| Formula | Symmetry | Case | Method | Workfunction [eV] |
|---|---|---|---|---|
| ErRhP(101) surface | Pnma | - | r²SCAN | 2.92 |
| Pd4Cu3 | C2/m | (010) surface | r²SCAN | 4.67 |
| ThFe2Si2(103) surface | I4/mmm | spin polarisation off | r²SCAN | 3.89 |
| Ti3Ni4Zn(0001) surface | R-3m | spin polarisation off | r²SCAN | 4.63 |
| Sc17VB36 | R-3m | (01-12) surface | r²SCAN | 3.74 |
| Fe2Co3Ge(11-20) surface | P-3m1 | - | RPBE | 4.59 |
| Ta4VSi3(100) surface | I4/mcm | - | r²SCAN | 4.46 |
| Ti4Mo2Si5(001) surface | Ibam | - | r²SCAN | 3.89 |
| Ca3Ni2Ga9(011) surface | Immm | spin polarisation off | r²SCAN | 4.05 |
| ZrTe2S(101) surface | P21/m | - | rev-vdW-DF2 | 4.73 |
| K2Si(0001) surface | R-3m | - | r2SCAN+rVV10 | 2.02 |
| PrAg8Al4(310) surface | I4/mmm | - | r²SCAN | 4.20 |
| Ni2Ga2Ge(01-12) surface | P-3m1 | spin polarisation off | GGA-PBEsol | 4.75 |
| ThPt2Zn4(110) surface | P42/mnm | - | r²SCAN | 3.90 |
| LiWO3(11-20) surface | R3c | - | r²SCAN | 4.17 |
| YZrRu2(210) surface | P4/mmm | - | GGA-PBEsol | 3.60 |
| Nb5V2(107) surface | I4/mmm | - | GGA-PBEsol | 4.63 |
| Mo2Ni6P3(001) surface | Pmmn | spin polarisation off | r²SCAN | 4.65 |
| Y2In | Pnma | (210) surface | r²SCAN | 3.61 |
| MgNi2P(111) surface | Pnma | spin polarisation off | r²SCAN | 4.35 |
| Nb7Rh6(01-18) surface | R-3m | - | r²SCAN | 4.14 |
| Sc4O5 | I4/m | (130) surface | r²SCAN | 2.22 |
| MoCr7(12-32) surface | R-3m | spin polarisation off | r²SCAN | 4.22 |
| CoRh3Al10(11-20) surface | P63/mmc | spin polarisation off | r²SCAN | 4.30 |
| Fe5Si(10-14) surface | P-3m1 | - | r²SCAN | 4.12 |
| MgAlSi(101) surface | Pnma | - | GGA-PBEsol | 3.79 |
| Tb2MgGe2(210) surface | P4/mbm | - | r²SCAN | 4.00 |
| Ta2GaC MAX phase | P63/mmc | (10-10) surface | r²SCAN | 3.96 |
| PtZn4(231) surface | I4/m | - | r²SCAN | 4.41 |
| Ca2AuSi3(012) surface | Fmmm | - | r²SCAN | 3.77 |
| Ir2NbAl(112) surface | I4/mmm | - | r²SCAN | 4.56 |
| Sc2NiSi3(102) surface | Fmmm | spin polarisation off | r²SCAN | 4.15 |